Calculated properties

| crystal | space group | case | functional | result |
|---|---|---|---|---|
| ordered Mg0.75Zn0.25O | Pmmm, No. 47 | under an applied pressure of 8 GPa | r²SCAN | maximum first-shell Mg–neighbour separation r_max 2.082 Å; relative volume change -4.083 % |
| MgZnO2 | C2/m | -3% uniaxial strain along [010] | r²SCAN | maximum first-shell Mg–neighbour separation r_max 2.136 Å; avg. transverse strain εT 0.773 % |
| B2C2Mg | Pnnm, No. 58 | under an applied pressure of 5 GPa | r²SCAN | maximum first-shell Mg–neighbour separation r_max 2.409 Å; relative volume change -3.699 % |